* Ge6TeS5, sheet: LDA ΔE$_{mix}$ vs. isostructural 2D GeTe and 2D GeS 19.66 meV atom⁻¹